Simulation summary

At the PBEsol ΔSCF on r2SCAN+rVV10 geometries level, an N atom (in a molecule with no bond to the surface; bonded to H, C and Si; accepting an H bond from O, donating an H bond to O; one of 2 alike) of intact adsorbed SiH2(NHtBu)2 on (101)-oriented α-cristobalite SiO₂ with a single-silanol surface concentration of 4.9 × 10¹⁴ cm⁻² (adsorbed at a surface density of 0.61 × 10¹⁴ per cm²) (remark: not checked against measurements) shows a core-level N 1s binding-energy shift (relative to N bonded to H, C and Si in gaseous SiH2(NHtBu)2) of 0.60 eV.
At the r2SCAN+rVV10 level, a neutral P atom on Si's site in H-covered Si(001)-2×1, strained by −1.5% in its plane (2.29 nm² cell) shows a mean length of the P atom's bonds to the host (in the sixth atomic layer) of 2.33 Å, a mean length of the P atom's bonds to the host (in the ninth atomic layer) of 2.33 Å and a mean length of the P atom's bonds to the host (in the top atomic layer, without that site's H) of 2.31 Å.